[r2SCAN on r2SCAN+rVV10 geometries] hydrogen-terminated silicon (111) with one hydrogen atom on each outermost silicon atom, F atom (in F2N; bonded to N; one of 2 alike) of reacted NF3 (split into F2N (on Si) and F (on Si)), surface coverage 0.87 nm⁻² (remark: other products may be lower): ground-state QTAIM charge of F = -0.36 e
[r2SCAN on r2SCAN+rVV10 geometries] bare Cu(111), F atom (bonded to Mo; F-Mo 1.86 Å) of intact adsorbed MoF6, coverage 1.14 per nm² (remark: a charge-transfer final state, so the main line may lie higher): Bader charge of F with the core hole (hole charge included) = 0.03 e, number of electrons gained by the adsorbate on core-hole formation from Bader analysis, which overestimates the charge transfer = 0.88
[r2SCAN on r2SCAN+rVV10 geometries] bare RuAl(110), F atom (bonded to Al and Ru of the surface; one of 2 alike) of reacted NF3 (split into N (on Al and Ru) and 3 × F (on Al and Ru)), coverage 1.00 per nm² (remark: other products may be lower): ground-state QTAIM charge of F = -0.83 e, Bader charge of F with the core hole (hole charge included) = -0.10 e, number of electrons gained by the adsorbate on core-hole formation from Bader analysis, which overestimates the charge transfer = 0.30, initial-state ΔBE(F 1s) range across like atoms (max − min) = 0.07 eV
[r2SCAN meta-GGA] Ni2Si [Pnma], F migration by the interstitial mechanism, at the highest saddle for diffusion along [010], F next to 1 Si and 2 Ni: QTAIM atomic charge q(F) = -0.93 e, volume of the F atom's Bader basin = 8.0 Å3
[r2SCAN meta-GGA] 4H-SiC [P63mc], F on C's site next to N on C's site, 4H polytype, charge 0, on the C site with 4 Si at 1.89 Å and the C site with 4 Si at 1.88 to 1.90 Å, atom: F with 2 Si at 1.64 to 1.98 Å, part of the defect: F Bader charge q (ground state) = -0.97 e
[r2SCAN meta-GGA] hafnon (hafnium silicate), F-vacancy pair (F_O–v_O), charge +1, atom: F with 1 Si at 1.79 Å and 2 Hf at 2.25 to 2.46 Å, part of the defect: F Bader charge q (ground state) = -0.86 e
[r2SCAN on r2SCAN+rVV10 geometries] clean (010) face of orthorhombic NiSi (Pnma, shortest axis b), F atom (bonded to C) of intact adsorbed CF, surface coverage 0.89 nm⁻² (remark: the thin slab distorts; the surface is metastable, as it has a lower form; a bond of the surface opens): ground-state QTAIM charge of F = -0.65 e, Bader charge of F with the core hole (hole charge included) = 0.01 e, number of electrons gained by the adsorbate on core-hole formation from Bader analysis, which overestimates the charge transfer = 0.70
[r2SCAN meta-GGA] an extra F atom in amorphous MoN, in one cell, at the most stable site, with nearby atoms Mo 2.12, Mo 2.13, Mo 2.30 Å away (remark: a most stable site has a host atom moved to another place, and a lower one may have been missed; a learned potential made the glass): atoms-in-molecules (AIM) net charge on the F atom = -0.76 e, estimated fluorine partial volume v_F = 5.6 Å3, maximum atomic displacement in the host (occurring for N) = 2.17 Å
[r2SCAN on r2SCAN+rVV10 geometries] clean amorphous InGaZnO4 surface, F atom (bonded to 2 Zn of the surface) of reacted F2 (split into F (on Ga and Zn) and F (on Zn)), surface coverage 0.86 nm⁻² (remark: one small patch, and a learned potential made the glass; other products may be lower): ground-state QTAIM charge of F = -0.76 e, Bader charge of F with the core hole (hole charge included) = -0.03 e, number of electrons gained by the adsorbate on core-hole formation from Bader analysis, which overestimates the charge transfer = 0.26
[r2SCAN on r2SCAN+rVV10 geometries] bare TiO2 anatase (101) surface, F atom (in F5Mo; bonded to Mo; F-Mo 1.81 Å; one of 2 alike) of reacted MoF6 (split into F5Mo (on O and Ti) and F (on Ti)), surface coverage 0.86 nm⁻² (remark: other products may be lower; less sure, as electrons probably drifted into a level that the hole pulls down): Bader charge of F with the core hole (hole charge included) = 0.07 e, number of electrons gained by the adsorbate on core-hole formation from Bader analysis, which overestimates the charge transfer = 0.34
[r2SCAN on r2SCAN+rVV10 geometries] Ir(111) slab with a p(2×2) array of O adatoms in threefold fcc positions (¼ monolayer), F atom (bonded to C) of intact adsorbed CF, surface coverage 0.98 nm⁻² (remark: at best metastable, as a reacted form is lower; a bond of the surface opens): ground-state QTAIM charge of F = -0.65 e, Bader charge of F with the core hole (hole charge included) = 0.03 e, number of electrons gained by the adsorbate on core-hole formation from Bader analysis, which overestimates the charge transfer = 0.63
[r2SCAN on r2SCAN+rVV10 geometries] bare CoSi2(111), ending in a Si-Co-Si trilayer, F atom (bonded to Si of the surface; one of 2 alike) of reacted XeF2 (split into Xe (with no bond to the surface) and 2 × F (on Si)), coverage 0.91 per nm² (remark: other products may be lower): ground-state QTAIM charge of F = -0.85 e, Bader charge of F with the core hole (hole charge included) = -0.08 e, number of electrons gained by the adsorbate on core-hole formation from Bader analysis, which overestimates the charge transfer = 0.26